Calculated properties

formula & symmetry & theory & result \\
\hline
ordered InAs0.25P0.75 & Pmn21 & r2SCAN+rVV10 & density 4.99 g cm⁻³; E_hull (compound itself excluded from the hull) 7 meV atom⁻¹; cohesive energy E_c 3.38 eV per atom \\
ThY6CaON7 & P4/mmm & r2SCAN+rVV10 & density 6.42 g cm⁻³; E_hull (compound itself excluded from the hull) 27 meV atom⁻¹; cohesive energy E_c 6.58 eV per atom; density of states at the Fermi level 0.11 per eV per atom \\
VCrB3 & Cmcm & DFT (r2SCAN) & density 5.48 g cm⁻³; E_hull (compound itself excluded from the hull) 61 meV atom⁻¹; cohesive energy E_c 5.93 eV per atom; density of states at the Fermi level 0.32 per eV per atom \\
strontium indium sulfide (SrIn2S4) & Cccm & r2SCAN+rVV10 & density 4.12 g cm⁻³; cohesive energy E_c 4.07 eV per atom \\
Zr2LaBaAsO5 & P4/nmm & DFT (r2SCAN) & density 5.94 g cm⁻³; E_hull (compound itself excluded from the hull) 103 meV atom⁻¹; cohesive energy E_c 6.62 eV per atom \\
MoNb5Sb2 & P-4m2 & DFT (r2SCAN) & density 9.25 g cm⁻³; E_hull (compound itself excluded from the hull) -2 meV atom⁻¹; cohesive energy E_c 5.66 eV per atom; density of states at the Fermi level 0.37 per eV per atom \\
OsBeSi & I4mm & DFT (r2SCAN) & density 11.14 g cm⁻³; E_hull (compound itself excluded from the hull) 7 meV atom⁻¹; cohesive energy E_c 6.04 eV per atom \\
Ni17Ta4Te4 & P4mm & DFT (r2SCAN) & density 10.28 g cm⁻³; E_hull (compound itself excluded from the hull) 13 meV atom⁻¹; cohesive energy E_c 5.07 eV per atom; density of states at the Fermi level 0.45 per eV per atom \\